Calculated properties

crystal & symmetry & case & method & remark & result \\
\hline
Si₅₂N₅₆H₁₆ supercell representing Si-rich amorphous SiN:H with 13 at% H & - & reaction Si-N + HBr → Si-Br + H-N of one molecule with one Si-N bond, at one 1.75 Å bond picked as typical, with the attacked Si bonded to 1 H and 3 N, and the leaving N to 3 Si at angles of 108° and 133° to the bond, before the molecule comes & r²SCAN+rVV10 & the glass is a bond-switching model & net Bader charge of the silicon atom under attack 2.99 e; AIM charge on the departing nitrogen atom -2.30 e \\
h-BN & P63/mmc & interstitial As & r²SCAN+rVV10 with HSE06 band edges & a lower state may be missing; a further charge may be stable & lowest thermodynamically stable charge state -3 e \\
homogeneous gas-phase protolytic reaction between WO₂Cl₂ and CH₃SH producing WO₂(CH₃S)Cl and HCl & - & - & transition-state theory with Eckart tunneling on ωB97M-V//ωB97X-D3(BJ) & this method missed its lab check on rates & log10 of the reaction efficiency k/k_coll at 100 °C in the high-pressure limit -13.4; log10 of the reaction efficiency k/k_coll at 200 °C in the high-pressure limit -11.7; log10 of the reaction efficiency k/k_coll at 300 °C in the high-pressure limit -10.6; log10 of the reaction efficiency k/k_coll at 400 °C in the high-pressure limit -9.7 \\
monolayer of MoS2 & - & one impact of a neutral 25 eV Xe atom, incident along the normal, aimed at a point 0.1 Å from the highest Mo atom, on a line that passes 1.77 Å from S at the top and 1.80 Å from S at the top, slab at 0 K, at the moment of the greatest force on the projectile & r²SCAN molecular dynamics & one trajectory, not a mean & net force on the projectile 16.7 eV/Å; nearest-neighbour projectile–S separation dNN 2.35 Å; projectile depth coordinate measured from the host's highest atom (positive into the solid) -1.17 Å; projectile kinetic energy 12.15 eV \\
diffusion of the Al self-interstitial along the coincidence interface of Al3Sc(111) with Ru(0001) & - & 3:13 coincidence cell, rotation angle 16.1°, Ru strained by 2.7% and 2.7% & DFT (r2SCAN) & this method missed its lab check; an idealized interface; may depend on the cell's width; metastable, as the host can rebuild around the defect & [10-1] migration barrier 1.04 eV; [-12-1] migration barrier 1.04 eV; migration barrier along the easiest direction, referenced to bulk 0.96 eV; migration barrier in the easiest direction minus the bulk's, plus the segregation energy -0.69 eV \\
ZrO₂ (polar orthorhombic Pca2₁) doped with Ba on 6.25% of the cation sublattice and charge-balanced by vacancies on 3.12% of O sites & - & epitaxially strained to the (001) plane of the polar phase at -2% biaxial strain, in its own lowest-energy orientation, single Zr₃₀Ba₂O₆₂ SQS & r²SCAN+rVV10 & - & mean net Bader charge of Ba 1.54 e; mean net Bader charge of Zr 2.67 e; mean net Bader charge of O -1.34 e \\
surface-hydroxylated (0001) α-Al₂O₃ (areal density of bridging OH = 15.3 nm⁻²) & - & Cl atom (in Cl2Ti; bonded to Ti; accepting an H bond from O; one of 2 alike) of the adsorbed product of the step O-H* + O-TiCl3* → (O)2TiCl2* + HCl (earlier: TiCl4 binds at O-H and loses Cl as HCl), surface coverage 0.73 nm⁻² & r²SCAN ΔSCF on r²SCAN+rVV10 geometries & its lab check passed, but had no case like this; the product may have lower forms & binding energy Eb of the chlorine 2p3/2 level with respect to the vacuum level of the surface without adsorbates (calibrated to one measured line) 202.32 eV \\
adlayer of IrCp on Ir(100) & - & supercell area of 1.86 nm² & rev-vdW-DF2 & - & work function Φ at 2.1 nm⁻² 4.02 eV; adsorbate Bader charge, averaged over the adlayer, at 2.1 adsorbates/nm² 0.14 e; work function Φ at 2.7 nm⁻² 3.90 eV; adsorbate Bader charge, averaged over the adlayer, at 2.7 adsorbates/nm² 0.10 e; work function Φ at 3.2 nm⁻² 3.81 eV; adsorbate Bader charge, averaged over the adlayer, at 3.2 adsorbates/nm² 0.08 e \\
AlN (aluminium nitride) & - & Y–Be defect pair (Y_Al–Be_Al), charge 0, spin 1/2, about C1 symmetry, nucleus: Al with 4 N at 1.85 to 1.92 Å, 1.92 Å from the atom with the most spin & PBEsol on HSE06 geometries & the isotropic part lacks core polarization & ²⁷Al isotropic hyperfine coupling constant -16.9 MHz; ²⁷Al anisotropic hyperfine constant b (A∥ = a + 2b) 0.46 MHz \\
HCOO adsorbed on Mo(110) precovered with 1.7 (CH3)3CN per nm² & - & 1.75 nm² cell & r²SCAN+rVV10//rev-vdW-DF2 & the same calculation in rev-vdW-DF2 missed its lab check on clean surfaces; the clean surface's cell may differ in width & adsorption energy relative to that on the clean surface (positive = destabilized) -0.14 eV \\
regular Si–O bond near the m-HfO₂(001)/a-SiO₂ interface & - & 0.6 Å into the amorphous SiO2 from interface 1, total charge 0, reaction: Si-O + HCl → Si-Cl + H-O & r²SCAN + transition-state theory with a kT/h prefactor & one path at one site in one model; the bonds that change differ from those named; an end point may not be fully relaxed; not checked against measurements & log10 of the zero-point-energy-corrected forward reaction frequency in Hz (s⁻¹) at 125 °C -12.0; log10 of the zero-point-energy-corrected forward reaction frequency in Hz (s⁻¹) at 400 °C -1.6; log10(k_rev/s⁻¹) with zero-point energy correction at 125 °C 6.1; log10(k_rev/s⁻¹) with zero-point energy correction at 400 °C 9.1 \\
reaction AlH2(hfac)* → AlH(hfac)* + H* on Cu(111) & - & hfac: hexafluoroacetylacetonate & optB88-vdW//rev-vdW-DF2 & the same calculation in rev-vdW-DF2 missed its lab check; a bond is so stretched that an adsorbate may be little more than its pieces; the saddle is mainly another motion than the bond's breaking & barrier height from the adsorbed reactant to the transition state 0.02 eV \\
Hf(NH)Br₃(a) → HfNBr₃(a) + H(a) on HfN(100)-Hf/N & - & - & optB88-vdW//rev-vdW-DF2 & this method puts whole depositions too far uphill & ΔE of reaction with adsorbates at infinite separation 0.23 eV \\
gaseous TaF4(NiPr2) & - & name: (diisopropylamido)tetrafluorotantalum & binary-encounter-Bethe (BEB) theory on Hartree-Fock orbitals with an ωB97M-V threshold & not checked against measurements & total electron-impact ionization cross section at 10 eV 0.0550 Å²; total electron-impact ionization cross section at 12 eV 0.298 Å²; total electron-impact ionization cross section at 15 eV 0.990 Å²; total electron-impact ionization cross section at 20 eV 4.72 Å²; total electron-impact ionization cross section at 30 eV 12.3 Å²; total electron-impact ionization cross section at 50 eV 19.8 Å² \\
H₂O(ads) → OH(ads) + H(ads) on Rh(111) at a F precoverage of 11.9 nm⁻² & - & supercell area of 1.01 nm² & harmonic transition-state theory on optB88-vdW//rev-vdW-DF2 & the same calculation in rev-vdW-DF2 missed its lab check on clean surfaces' barriers & log10 of the forward rate constant in s⁻¹ at 200 °C -12.2; log10 of the forward rate constant in s⁻¹ at 300 °C -7.7; log10 of the forward rate constant in s⁻¹ at 400 °C -4.6; lg(k_rev/s⁻¹) at 300 °C, site-normalised, unit coverages 9.3; log10 of the reactive uptake coefficient at 300 °C, excluding site blocking by the layer -11.7 \\
cubic yttrium sesquioxide & - & vacancy–Al defect pair (Va_O–Al_Y), charge state -2, C1 symmetry & DFT (r2SCAN) & - & average Al–O bond length over 2 bonds to the defect Al 1.830 Å; total magnetic moment (spin contribution) 0 μ_B \\
clean m-ZrO₂(-111) & - & Cl atom (in Cl3Ti; bonded to Ti, and to Zr of the surface) of the adsorbed product of the step TiCl3* → TiCl2* + Cl* (earlier: TiCl4 dissociates at its bond to Cl), surface coverage 0.75 nm⁻² & r²SCAN+rVV10 & the product may have lower forms & r(Cl-Ti) 2.30 Å; Cl–Zr bond length to the surface 2.88 Å; height relative to the topmost heavy atom of the surface before adsorption 1.4 Å \\
TaCl₅ adsorbed on the N(CH₃)₂-precovered Si-terminated TaSi₂(10-12) surface (3.9 N(CH₃)₂/nm²) & - & supercell area of 1.53 nm² & rev-vdW-DF2 & - & d_max(Ta-Cl) within the adsorbate 2.36 Å \\
TaN(001)/a-HfO₂/TaN(001) stack with 4.8 extra O atoms per nm² & - & O atom (bonded to 1 Ta at 1.99 Å and 2 Hf at 2.11 to 2.34 Å; 2.6 Å from the defect's centre; 1.9 Å into the amorphous HfO2 from the electrode's outer plane) at O on N's site (0.9 Å outside the electrode's outer plane) in a stack & PBEsol ΔSCF on r²SCAN geometries & atoms' shifts narrowly missed their lab check; one small model of the interface; the stack has a lower, rebuilt form; the shift's zero is unsure by a few tenths of an eV & O 1s core-level shift (CLS) referenced to the average binding energy 3 to 5.5 Å from the metal in amorphous HfO₂ with the defect absent -0.82 eV; initial-state contribution to the O 1s core-level shift relative to the average line 3 to 5.5 Å from the metal in defect-free amorphous HfO₂ -0.43 eV; O 1s ΔBE, final-state part (ref. mean line 3–5.5 Å from the metal in defect-free a-HfO₂) -0.39 eV \\
β-trisilicon tetranitride & - & Tc substitutional on Si, charge +2, spin 1/2, about Cs symmetry, nucleus: Si with 4 N at 1.71 to 1.78 Å, 3.02 Å from the atom with the most spin, mean of 2 alike & hybrid DFT (HSE06) & - & atomic spin population (Voronoi partitioning) 0.008 electrons; PAW-sphere s spin population of the atom 0.002 electrons; site-projected net spin of p character (PAW sphere) 0.005 electrons; d-projected spin magnetization within the atom's PAW sphere 0.001 electrons \\
HfZrO₄ (hafnium zirconate) & #2 & Re substitutional on Zr, chemically ordered alloy & hybrid DFT (HSE06) & - & nearest-neighbour Re–O distance, charge state -4 2.00 Å; rhenium displacement from the lattice site in the -4 charge state 0.56 Å; nearest-neighbour Re–O distance, charge state -5 2.06 Å; rhenium displacement from the lattice site in the -5 charge state 0.62 Å \\
amorphous In-Ga-Zn oxide (In:Ga:Zn = 4:1:1) & - & O atom (bonded to 1 In, 1 Ga and 1 Zn; 3.87 Å from the defect) at interstitial H (charge -1; as a hydroxyl; nearest metals In at 2.4 Å, Ga at 2.5 Å, In at 2.5 Å, In at 2.6 Å and Zn at 2.7 Å) & LAK on r²SCAN geometries & such values missed their lab check; a learned potential made the glass; it may ionize in a larger cell; metals trap two of the electrons, and in HSE06 such forms are almost never as stable as charge +1; includes a lasting rearrangement of the glass; the sign means little, as η is near 1 & ¹⁷O quadrupole coupling C_Q (eQV_zz/h) 3.34 MHz \\
V_Ga near the interface of Si₃N₄ on the polar faces of Al₀.₂₅Ga₀.₇₅N & - & 5.8 Å into the Al0.25Ga0.75N from interface 1, the metal face, (0001), of Al0.25Ga0.75N against Si3N4, at a site bonded to 4 N, Fermi level at the VBM of Al0.25Ga0.75N, against α-Ga & DFT (r2SCAN) & one site in one model; not checked against measurements & formation energy of the 0 charge state 7.44 eV; formation energy of the -1 charge state 8.57 eV; formation energy of the -2 charge state 10.05 eV; formation energy of the -3 charge state 12.01 eV \\
SiF₄ adsorbed on silicon-terminated IrSi(011) (lattice axes b < a < c) with a precoverage of 15.3 Si per nm² & - & supercell area of 1.57 nm² & rev-vdW-DF2 & the layer is metastable & Bader charge on the adsorbate (net) -0.06 e; change in work function due to adsorption -0.03 eV; wavenumber of the stiffest harmonic adsorbate mode 984 1/cm \\